With PET-OMAD-S (machine-learned potential), we obtain for a neutral Ca vacancy defect (VCa) in CaRu$_2$C$_2$ [I4/mmm] (25-atom supercell, referenced to the pure elements) a formation energy of 2.8 eV. Calculations on In$_8$N$_4$P$_2$SbAs [P1] with LDA (remark: doubtful: it includes the strain energy of another functional's geometry) yield a formation energy of 0.0 eV per atom. With HSE06, we obtain for a neutral In-on-Ga antisite defect (InGa) (next to 3 As and 1 P) in In$_2$GaP$_2$As [Cm] (simulation box of 36 atoms) a theoretical widest gap near the Fermi level of 1.213 eV and a theoretical gap between filled and empty levels of 1.213 eV. Calculations on the (110) surface of HfRu2Ge [Fm-3m] (8.8 Å film) with BLYP (remark: doubtful: it includes the strain energy of another functional's geometry) yield a surface energy of 1.4 J/m². Calculations on a (100) slab of NbNi$_8$ (thickness ≈ 11 Å, indexed as {110} in the underlying cubic cell) with LDA yield a density of states within about 0.2 eV of the Fermi level of 1.647 states/eV per atom. With r2SCAN+D3(BJ)-ATM, we obtain for the (100) surface of RbSnCl3 [P21/m] (22.0 Å film) a surface energy of 0.2 J/m². With PBEsol, we obtain for the (10-10) facet of Ca$_2$PbBr$_6$ [P-31m] (18.9 Å thin film) a surface energy of 0.3 J/m². Calculations on ZrBrCl [R3m] with HSE06+D3(BJ) yield a theoretical band gap of 1.3 eV. Calculations on the (110) surface of MnBiO4 [I41/amd] (7.7 Å film) with HISS yield a largest spin moment on one atom of 2.465 μB. With PBEsol, we obtain for the (1 1 0) facet of MnCo$_5$ [P4/mmm] (5.2 Å thin film) a work function of 4.8 eV. With rev-vdW-DF2, we obtain for the (001) surface of Hf2Ta2C3 [C2/m] (10.6 Å film) a density of states within about 0.2 eV of the Fermi level of 0.516 states/eV per atom. Calculations on a (11-20) slab of LiCeCu$_2$P$_2$ (≈8 Å thick, Ce → Lu substitution at the outermost Ce sites) with HSE06 (remark: doubtful) yield an electron affinity of 3.6 eV. Calculations on Nb substituting for Ta (next to 6 Mo and 2 Ta) in Ta2Mo [P-3m1] (1 in 24) with HSE06 yield a density of states within about 0.4 eV of the Fermi level of 0.787 states/eV per atom. Calculations on substitutional H on the O site (HO) in LiNbO3-type ZnSnO$_3$ [R3c] (1 out of 24) with r2SCAN yield a lattice constant a of 5.281 Å, a lattice constant c of 14.09 Å, a mean distance from the doped site to its 4 nearest neighbours of 2.251 Å and a change in volume per atom of 1.262 %. Calculations on the (0 0 1) facet of lacunar spinel V$_4$GaSe$_8$ [F-43m] (15.1 Å thin film) with r2SCAN yield a surface energy of 0.3 J/m². Calculations on the (0 0 1) facet of LaAuS$_2$ [Pmma] (5.8 Å thin film) with r2SCAN+rVV10+SOC yield an ionization energy of 4.4 eV.